Computed values

Calculations on Rh-on-Rh(100) thermal ALD (Rh(C5H5)(C2H4)2 → O2 → H2) (doses: 10 Pa for 2 s then 100 Pa for 10 s then 100 Pa for 10 s, with 5 s purges) with a mean-field microkinetic model on RPBE//rev-vdW-DF2 (worse than guessing on published processes) (remark: this model missed its lab check; the precursor already loosens a ligand as it lands; the model has no sink for the precursor's carbon, so any that stays limits growth; saturation is unsure, as dense layers rebuild the surface; self-limited growth) yield a net per-cycle Rh growth at 200 °C of 2.2 atoms/nm² and a net per-cycle Rh growth at 300 °C of 1.5 atoms/nm².